First-principles data

CsAgI2 (Cmcm) by r2SCAN+rVV10 -> mass density 5.03 g/cm^3, cohesive energy 2.74 eV/atom